Simulation summary

crystal & space group & system & method & remark & result \\
\hline
Hf2ZrNb2N5 & R-3m & -2% biaxial strain in the (0001) plane & GGA-PBE & doubtful & strain energy 13.96 meV/atom \\
BiAgSr & #194 & shear strain of +2.25% between the [11-20] and [0001] directions & GGA-PBE & - & strain energy 0.859 meV/atom; shearing stress 0.396 GPa \\
HfZrO4 & #115 & (001)-plane biaxial strain: +1% & GGA-PBEsol & - & strain energy 3.718 meV/atom; average in-plane stress (tensile positive) 5.738 GPa \\
Sn2S3Se & #44 & ε_[100] = +2.4%, uniaxial & PET-OMAD-S (machine-learned potential) & - & strain energy 2.700 meV/atom; longitudinal stress in uniaxial tension (+) or compression (−) 1.494 GPa \\
CuPt-ordered GaInP2 & - & (0001)-plane biaxial strain: -0.75% & MACE-MPA-0+D3(BJ) (machine-learned potential) & - & strain energy 1.185 meV/atom; average in-plane stress (tensile positive) -1.108 GPa \\
RuCoNi2Si8 & P2/m & -4.5% biaxial strain in the (001) plane & PET-OMat-S (machine-learned potential) & - & strain energy 31.06 meV/atom; average in-plane stress (tensile positive) -8.753 GPa \\
YZrCl2 & - & sheet, +3.6% biaxial strain in its plane & PET-MAD-S 1.6 (machine-learned potential) & - & strain energy 20.67 meV/atom; mean in-plane stress (σxx + σyy)/2 (negative in compression) 3.062 N/m \\
HgZnS2 & P63mc & +2.25% uniaxial strain along [1-100], other dimensions held & GGA-PBE & - & strain energy 2.759 meV/atom; longitudinal stress in uniaxial tension (+) or compression (−) 1.800 GPa \\
Al2PAs & R3m & +0.75% uniaxial strain along [11-20] & SevenNet-l3i5+D3(BJ) (machine-learned potential) & - & strain energy 0.373 meV/atom; longitudinal stress in uniaxial tension (+) or compression (−) 0.744 GPa \\
CrNb3N4 & #44 & (010)-plane biaxial strain: -1.5% & RPBE & doubtful: it includes the strain energy of another functional's geometry & strain energy 28.80 meV/atom \\
Ga5AlP6 & Cm & +1.5% biaxial strain in the (001) plane & MACE-MPA-0 (machine-learned potential) & - & strain energy 4.139 meV/atom; average in-plane stress (tensile positive) 2.082 GPa \\
Zr3Hf & #194 & under biaxial strain of +1.6% in the (0001) plane, other dimensions fixed & GGA-PBEsol & doubtful & strain energy 7.976 meV/atom \\